formula  symmetry  case  theory  remark  result
RuCo2Si4  R-3m  -  DFT-HSE06  -  density of states within about 0.2 eV of the Fermi level 0.296 states/eV per atom
Mg2Ga6N  Fm-3m  -  DFT-HSE06  doubtful  density of states within about 0.2 eV of the Fermi level 0.268 states/eV per atom
GaY4Mg3  P4/mmm  (001) biaxial strain, ε = +4.5%  v2-sregTM  -  density of states within about 0.2 eV of the Fermi level 1.014 states/eV per atom
Ni2HfAs2  I4/mmm  -  DFT-HSE06  -  density of states within about 0.2 eV of the Fermi level 0.334 states/eV per atom
SnInNiPd  P4mm  ε = -3.6% along [001], all other strain components zero  SCAN  -  density of states within about 0.2 eV of the Fermi level 0.358 states/eV per atom; mean Fermi velocity 6.808 10⁵ m/s
AlPd2  P6_3/mmc  -  DFT-r2SCAN  -  density of states within about 0.2 eV of the Fermi level 0.271 states/eV per atom
AlTi2C MAX phase  P6_3/mmc  (10-10) biaxial strain, ε = +3%  DFT-HSE06  -  density of states within about 0.2 eV of the Fermi level 0.242 states/eV per atom; energy relative to the unstrained cell 26.19 meV/atom; mean in-plane stress, positive in tension 9.475 GPa
Ta2P3  C2/m  using the W2P3 cell parameters  DFT-r2SCAN  -  density of states within about 0.2 eV of the Fermi level 0.448 states/eV per atom
ordered Hf0.5Ti2.5Sn2  P4/m  (001) biaxial strain, ε = +1.5%  DFT-PBEsol  -  density of states within about 0.2 eV of the Fermi level 0.928 states/eV per atom; energy relative to the unstrained cell 5.634 meV/atom; mean in-plane stress, positive in tension 3.145 GPa
RuTa5  Cmmm  +1.5% shear, axes [010] and [100]  HISS+SOC  -  density of states within about 0.2 eV of the Fermi level 0.613 states/eV per atom; energy relative to the unstrained cell 0.798 meV/atom; shear stress 0.993 GPa
ordered Ge1.5Si1.5C  Pm  (001) biaxial strain, ε = +1%  GFN1-xTB (tight binding)  -  density of states within about 0.2 eV of the Fermi level 0.144 states/eV per atom; energy relative to the unstrained cell 1.474 meV/atom; mean in-plane stress, positive in tension 1.364 GPa
Al4CoFe3  P4/mmm  at 8 GPa  rMS-RPBEl  -  density of states within about 0.2 eV of the Fermi level 0.788 states/eV per atom; spin polarisation near the Fermi level -67.30 %; largest spin moment on one atom 0.772 μB
Ti3S3Se2Te  P3m1  -  GFN1-xTB (tight binding)  doubtful: it relaxed to a cell whose proportions differ from the given one's by over 8%  density of states within about 0.2 eV of the Fermi level 1.121 states/eV per atom
Pd3ScZn2  P4/mmm  -  LDA (VWN)  -  density of states within about 0.2 eV of the Fermi level 0.311 states/eV per atom
W6Nb  C2/m  -  DFT-PBEsol  -  density of states within about 0.2 eV of the Fermi level 0.380 states/eV per atom
InNb6Ti  Amm2  -  DFT-PBEsol  -  density of states within about 0.2 eV of the Fermi level 0.926 states/eV per atom
AgCo8  I4/mmm  -  PBEsol+SOC  -  density of states within about 0.2 eV of the Fermi level 1.198 states/eV per atom; largest spin moment on one atom 1.718 μB; largest orbital moment on one atom, in size 0.090 μB
Mo3Nb2  C2/m  -  DFT-r2SCAN  -  density of states within about 0.2 eV of the Fermi level 0.553 states/eV per atom
D022 Al3Ti  I4/mmm  -  DFT-r2SCAN  -  density of states within about 0.2 eV of the Fermi level 0.411 states/eV per atom; mean Fermi velocity 4.967 10⁵ m/s
Au4W  I4/m  -  DFT-PBEsol  doubtful: the average over energy may be far from the value at the Fermi level itself, and can even change the other way  density of states within about 0.2 eV of the Fermi level 0.944 states/eV per atom
SmAsSe  P4/nmm  -  DFT-PBEsol  -  density of states within about 0.2 eV of the Fermi level 2.763 states/eV per atom; spin polarisation near the Fermi level 88.61 %; largest spin moment on one atom 5.196 μB
InGeP  R3m  -  vdW-DF3-opt1  -  density of states within about 0.2 eV of the Fermi level 0.307 states/eV per atom; mean Fermi velocity 7.741 10⁵ m/s
Hf5Ru3  P4/mmm  -  HISS  -  density of states within about 0.2 eV of the Fermi level 0.481 states/eV per atom; shear modulus (Hill average) 106.7 GPa; Young's modulus (Hill average) 267.0 GPa; elastic constant C11 377.8 GPa; elastic constant C12 75.11 GPa; elastic constant C13 100.8 GPa
Ca2MoO4  I4/mmm  on the lattice of Sr2MoO4  DFT (LDA)  -  density of states within about 0.2 eV of the Fermi level 0.335 states/eV per atom